Simulation summary

| formula | symmetry | system | theory | γ_surf [J m⁻²] |
|---|---|---|---|---|
| Ti7Mo2Al3 | I4/mmm | (001) surface | DFT-r2SCAN | 1.85 |
| magnesium copper silicide MgCu2Si2 | No. 139 | (103) facet | DFT-r2SCAN | 1.18 |
| ScMgTl intermetallic | No. 194 | (10-12) facet | DFT-r2SCAN | 1.01 |
| lanthanum antimonide La2Sb | No. 139 | (101) facet | DFT-PBE | 0.86 |
| W3Tc intermetallic | No. 225 | (211) facet | DFT-r2SCAN | 3.36 |
| Li5Nd4LuSe2S8 | P1 | (001) surface | DFT-r2SCAN | 0.29 |
| YCd3 intermetallic | No. 225 | (110) facet | DFT-r2SCAN | 0.87 |
| ScPd2Si2 | I4/mmm | (112) surface | DFT-r2SCAN | 1.41 |
| LuOs2 intermetallic | No. 227 | (100) facet | DFT-r2SCAN | 2.54 |
| LuPd3 | Pm-3m | (110) surface | DFT-r2SCAN | 1.77 |
| YCu2 intermetallic | No. 74 | (121) facet | DFT-r2SCAN | 1.23 |
| CsCl-type RhZn(100) surface | - | - | DFT-r2SCAN | 2.15 |
| ZrNbIr2Sn2 intermetallic | No. 160 | (01-15) facet | DFT-r2SCAN | 1.88 |
| ScNi intermetallic | No. 221 | (211) facet, NM calculation | DFT-r2SCAN | 1.66 |
| CsCl-type YIn(110) surface | - | - | DFT-r2SCAN | 0.93 |
| LuRu2 intermetallic | No. 227 | (111) facet, terminated at a different atomic plane | DFT-r2SCAN | 2.24 |
| tantalum tungsten rhenium selenide Ta8W3Re5Se2 | No. 99 | (001) facet | r²SCAN+rVV10 | 0.31 |
| ScMgIn intermetallic | No. 65 | (010) facet, terminated at a different atomic plane | DFT-r2SCAN | 1.00 |
| ScHfCu2 | Fm-3m | (111) surface | DFT-r2SCAN | 1.68 |
| CuGe2P3 | Cc | (101) surface | DFT-r2SCAN | 0.89 |
| scandium zirconium antimonide ScZr2Sb | No. 131 | (100) facet | DFT-r2SCAN | 1.39 |
| zirconium chromium silicide ZrCrSi | No. 62 | (102) facet | DFT-r2SCAN | 2.17 |
| La3Al intermetallic | No. 221 | (211) facet | DFT-r2SCAN | 0.89 |